Computed values

orthorhombic ScTiGe₄ (scandium titanium germanide) (Amm2) was studied in DFT (r2SCAN), where its unscreened plasma energy of free electrons equals 3.90 eV, its least unscreened plasma energy over polarisations equals 2.52 eV, its lowest plasmon equals 17.59 eV, its sunlight absorbed by an opaque piece equals 41 %, its daylight through a 10 nm film equals 17 % and its width of hyperbolic range equals 0.00 eV.
SrPt2Ge2 (P4/nmm) was studied in DFT (r2SCAN), where its resistivity times mean free path along worst axis equals 50.5 ×10⁻¹⁶ Ω m².
K2TiW3O12 (R-3m) was studied in DFT (r2SCAN), where its volume equals 14.9 Å³ per atom.
Within DFT (r2SCAN), rhombohedral Sc₄Zn₃Si (scandium zinc silicide) (R3̄m) is found to have an absorption of a small sphere in water (400 to 700 nm) of 15 μm²/μm³ and an absorption of a small sphere in water (700 to 1350 nm) of 4.5 μm²/μm³.
Within r2SCAN+rVV10, orthorhombic Ba₃GeCl₂ (Immm) is found to have a states at the Fermi level per eV per atom of its element (Ba 5d) of 0.17, a states at the Fermi level per eV per atom of its element (Ge 4s) of 0.001, a states at the Fermi level per eV per atom of its element (Ge 4p) of 0.38 and a states at the Fermi level per eV per atom of its element (Cl 3p) of 0.003.
Within DFT (r2SCAN), orthorhombic AcGa intermetallic (Cmcm) is found to have a states at Fermi level with spin-orbit coupling of 0.55 per eV per atom.
Within r2SCAN+rVV10, orthorhombic Ca₂GeSe₃ (Immm) is found to have a gap slope with pressure of -23.2 meV/GPa, a calculated gap slope with log volume of 1.32 eV, a calculated least direct gap slope with log volume of 0.75 eV and a hydrostatic bulk modulus of 56.8 GPa.
Within DFT (r2SCAN), Y2Ni3GaSi4 (P-4m2) is found to have a shear modulus of 68.2 GPa, a Young's modulus of 176 GPa, a Poisson ratio of 0.29, a density of 5.86 g/cm³, a hydrostatic bulk modulus of 138 GPa and a universal anisotropy index of 0.36.